Formula; Case; Method; Remark; Result
gaseous CrO2Cl2; name: dichlorodioxochromium; B2GP-PLYP-D3(BJ)//ωB97X-D3(BJ); "not checked against measurements; the double hybrid and the other functionals disagree; spin-contaminated; this method's vertical and adiabatic electronic energies are in an impossible order, so at least one is poor"; "vertical electron affinity 1.69 eV; adiabatic electron affinity 1.48 eV"
gaseous Co(CO)(NO)(CNMe); name: carbonyl(methyl isocyanide)(nitrosyl)cobalt; ωB97M-V//ωB97X-D3(BJ); "not checked against measurements; spin-contaminated"; vertical electron affinity 0.35 eV
gaseous CoCp(py); name: (cyclopentadienyl)(pyridine)cobalt; ωB97M-V//ωB97X-D3(BJ); "not checked against measurements; spin-contaminated"; "vertical electron affinity 0.25 eV; adiabatic electron affinity 0.63 eV; anion vertical detachment energy 0.74 eV"
gaseous MnCp(CO)(N2); name: carbonyl(cyclopentadienyl)(dinitrogen)manganese; ωB97M-V//ωB97X-D3(BJ); "not checked against measurements; a ground state's spin is unsure; spin-contaminated"; "vertical electron affinity 0.47 eV; adiabatic electron affinity 0.71 eV"
gaseous Ni(allyl)(hfac); name: (allyl)(hexafluoroacetylacetonato)nickel; r2SCAN-D4//ωB97X-D3(BJ); not checked against measurements; "vertical electron affinity 0.94 eV; adiabatic electron affinity 1.47 eV; anion vertical detachment energy 1.61 eV"